an O vacancy with added 2 H near the interface of amorphous HfO2 on amorphous SiO2, 0.3 Å into the amorphous HfO2 from interface 1
functional: HISS
remark: one site in one model; a metastable level in HSE06; the glass itself may hold the carrier; the passivant doesn't stay bonded at the defect; the same calculation in HSE06 missed its lab check
transition level above valence band of amorphous HfO2 (+3/+2): 0.81 eV